Simulation summary

PBEsol + Landauer transport run on Cl substituting for Mo at the (112)[1-10] symmetric tilt grain boundary in C11b MoSi2, 4.89 solute atoms per nm² (remark: the same calculation in r2SCAN missed its lab check on pure metals' clean boundaries; the solute changed the boundary's structure; may not be converged; sensitive to the cell, as the crystal has few channels) finished: segregation-induced change in GB specific resistance = 43.1 fΩ m², specific resistance = 56.8 fΩ m², mean electron reflectance = 89.1 %, Landauer G/A = 0.01570 ×10¹⁵ S/m²
r²SCAN+rVV10 run on one Ir atom on free-standing monolayer 1H-WS2 with O in place of one S of the upper face, where it lands from above finished: Ir Bader charge = 0.09 e, Hirshfeld magnetic moment of Ir = 0.56 Bohr magnetons, M_tot = 1 Bohr magnetons, shortest Ir-S distance = 2.14 Å, shortest Ir-W distance = 2.70 Å
r²SCAN+rVV10//rev-vdW-DF2 run on reaction Ni(iPr-amd)* + H* → Ni* + HiPr-amd* on Ni/Si-terminated NiSi(111), HiPr-amd: N,N'-diisopropylacetamidine, iPr-amd: N,N'-diisopropylacetamidinate (remark: the same calculation in rev-vdW-DF2 missed its lab check; no saddle was found on the path) finished: energy barrier of the proposed pathway from the isolated adsorbed reactants = 2.07 eV
RPBE//r²SCAN+rVV10 run on initially bare TiN(111), ending in Ti, after replacing 6.5 N per nm² by 3 Cl each, reaction N(surface) + 3 HCl(g) → 3 Cl(surface) + NH3(g), surface unit cell of 0.93 nm² (remark: not checked against measurements; a rebuilt layer, which a real surface needn't reach; its electronic state is in doubt; r2SCAN+rVV10's magnetism here may be an artefact; the slab may be too thin) finished: coverage-averaged reaction energy, 0 → this coverage = -1.79 eV, incremental reaction energy, averaged from 3.2 per nm² up to this coverage = 0.88 eV
rev-vdW-DF2 run on OH* dissociation to H* and O* on the Al-terminated RuAl(100) surface (remark: not checked against measurements) finished: reaction energy E_rxn, non-interacting separate adsorbates = 0.07 eV
DFT (LDA) run on germanium-doped Hf0.5Zr0.5O2 in the polar Pca2_1 phase, Ge on 6.25% of cation sites, (111)-oriented film, ε = +2% (biaxial), one Hf15Zr15Ge2O64 special quasirandom structure, monodomain, x1 along the long cell axis, x3 along P referenced to fluorite (remark: not checked against measurements; functionals disagree widely) finished: piezoelectric stress constant e33 = -1.95 C/m²
HSE06 (partly with r²SCAN force constants) + T-matrix and Boltzmann transport run on beta-SiC, point defect Nb_C, charge state +1, off-center Nb, free-carrier scattering neglected, defect concentration 1×10²⁰ cm⁻³ (remark: the same calculation in r2SCAN missed its lab check on dopants that give free carriers; the defect's scattering is probably a little low; from a small supercell, whose images affect the defect strongly) finished: average rate of phonon scattering by defects at 2 THz from bond-stiffness changes alone = 0.35 ns⁻¹, average rate of phonon scattering by defects at 3 THz from bond-stiffness changes alone = 2.2 ns⁻¹, average rate of phonon scattering by defects at 4 THz from bond-stiffness changes alone = 11 ns⁻¹, average rate of phonon scattering by defects at 6 THz from bond-stiffness changes alone = 250 ns⁻¹, average rate of phonon scattering by defects at 8 THz from bond-stiffness changes alone = 200 ns⁻¹, average rate of phonon scattering by defects at 12 THz from bond-stiffness changes alone = 140 ns⁻¹
r²SCAN+rVV10 run on layered hexagonal phase of AlN containing magnesium at 4.17% and hafnium at 4.17% of the cation sites, constrained to stay flat, relaxed lattice parameters and positions (zero stress), one Al44Mg2Hf2N48 SQS, no configurational averaging finished: V per cation = 19.91 Å³, axial ratio = 1.256